Calculations on Zn3Se2S (Cc) with HSE06 yield a theoretical least direct gap of 2.68 eV and a theoretical band gap with spin-orbit coupling of 2.58 eV.